Task: estimate the PBEsol result for alpha-LiGaO2 [R-3m] (remark: without LO-TO splitting).
Answer: maximum zone-center phonon frequency (no LO-TO splitting) 565 cm⁻¹